Simulation summary

Y4CBiSb [Cmcm] by mBEEF (remark: doubtful: it includes the strain energy of another functional's geometry) -> formation energy referenced to the I4/mmm phases of Y4CSb2 and Y4CBi2 2.224 meV/atom